| crystal | case | functional | remark | mean number of Si neighbours of W | mean number of W neighbours of W |
|---|---|---|---|---|---|
| W36Si14N50 in the amorphous state | without spin polarization, covalent radii sum plus 0.45 Å tolerance for neighbours | DFT-r2SCAN | a learned potential made the glass | 1.10 | 6.73 |